We ran r2SCAN on an O vacancy holding one H (charge 0; as H on metal; the missing O was bonded to 1 In, 1 Ga and 1 Zn; nearest metals Ga at 1.9 Å, Zn at 1.9 Å, In at 2.5 Å, Ga at 2.6 Å and In at 2.9 Å) in amorphous-phase InGaZnO4 (remark: not checked against measurements; a learned potential made the glass; it may ionize in a larger cell; this form is never the stable one in HSE06) and found that its standard deviation σ of the entire In, Ga and H hyperfine pattern in ESR is 82.6 mT, its standard deviation of the complete electron paramagnetic resonance line shape from hyperfine coupling to all indium, gallium and hydrogen nuclei but the single largest contributor is 22.4 mT and its effective fraction of the ~170-atom cell over which the spin is delocalised (participation ratio) is 0.038. We ran r2SCAN on an O vacancy with one H 2.8 Å away (charge 0; as H on metal; the missing O was bonded to 1 In and 2 Ga; the metals nearest to the vacant site are Ga at 2.1 Å, In at 2.2 Å, Ga at 2.6 Å, In at 2.8 Å and Ga at 3.2 Å) in amorphous oxide of In and Ga in the atomic ratio 1:5 (remark: not checked against measurements; a learned potential made the glass; this form is never the stable one in HSE06) and found that its standard deviation σ of the entire In, Ga and H hyperfine pattern in ESR is 477.4 mT, its standard deviation of the complete electron paramagnetic resonance line shape from hyperfine coupling to all indium, gallium and hydrogen nuclei but the single largest contributor is 66.0 mT and its effective fraction of the ~180-atom cell over which the spin is delocalised (participation ratio) is 0.036.